Simulation summary

interstitial O at the asymmetric 52.2° grain boundary (3 -4 0)/(2 -11 10) (Σ75) in bcc W, site ranked 3 of 117 from the most stable by a learned potential, 0.66 solute atoms per nm² / RPBE (remark: not checked against measurements) / segregation energy from its most stable site in bulk W (negative if bound): -3.10 eV